Calculated properties

formula, case, method, remark, result
Si2Cl6 adsorbed on the clean GaN(10-10) surface, "coverage 1.01 per nm², reacted: split into Si2Cl4 (on Ga and N) and 2 × Cl (on Ga), 2 Si-Cl bonds opened", r2SCAN+rVV10, not checked against measurements; other products may be lower, adsorption energy of the reacted state relative to the gas-phase molecule (negative if exothermic) -5.22 eV
one Ge adatom on H/Si(100)-(2×1) with H–Si–Si–H dimers, -, GGA-PBEsol, the same calculation in r2SCAN+rVV10 missed its lab check on barriers, lowest hopping diffusion barrier 0.914 eV; activation energy for adatom hopping in the second easiest direction 0.985 eV
"hydroxylated α-Al2O3(0001), with 5.1 terminal OH and 5.1 bridging OH per nm²", "recoil ejection of Al(OH) from the surface, kick along the outward normal to the group Al(OH) as a whole, which has 3 Al-O bonds to the surface and whose Al lies 2.31 Å below the highest atom, 1.37 nm² cell at 0 K, one trajectory after a recoil of 14.98 eV", r2SCAN molecular dynamics, -, magnetic moment enclosed by the atom-centred spheres of the Al(OH) at a simulation time of 6.62 fs 0.00 μB; magnetic moment enclosed by the atom-centred spheres of the Al(OH) at a simulation time of 13.56 fs 0.00 μB; magnetic moment enclosed by the atom-centred spheres of the Al(OH) at a simulation time of 23.37 fs 0.00 μB; magnetic moment enclosed by the atom-centred spheres of the Al(OH) at a simulation time of 35.37 fs 0.37 μB; magnetic moment enclosed by the atom-centred spheres of the Al(OH) at a simulation time of 54.87 fs 0.32 μB; magnetic moment enclosed by the atom-centred spheres of the Al(OH) at a simulation time of 80.32 fs 0.14 μB
gas-phase dissociative electron attachment e⁻ + Zr(NMe2)3(O2CH) → Zr(NMe2)3⁻ + O2CH, -, B2GP-PLYP-D3(BJ)//ωB97X-D3(BJ), not checked against measurements, thermodynamic threshold energy at 0 K 5.72 eV